## bare Rh(111), surface Rh atom (bonded to 9 Rh, and to C of the adsorbate; level with the adsorbate-free surface's top heavy atom; one of 3 alike) beside intact adsorbed CH3, coverage 1.01 per nm²
r2SCAN on r2SCAN+rVV10 geometries results
Bader charge of Rh (ground state): 0.05 e
Bader charge of Rh (with the core hole, counting its charge): -0.07 e

## amorphous In-Ga-Zn oxide (In:Ga:Zn = 2:3:1), O atom (bonded to 1 In and 2 Ga; to 3 In and 1 Ga without the defect; 2.57 Å from the defect) at interstitial H (charge -1; as H on metal; nearest metals In at 1.8 Å, Ga at 1.9 Å, In at 2.5 Å, Zn at 2.6 Å and In at 3.2 Å)
r2SCAN results
remark: such values missed their lab check; a learned potential made the glass; usually not the lowest form at this charge
quadrupole coupling C_Q of ¹⁷O: -3.94 MHz
field-gradient asymmetry η: 0.89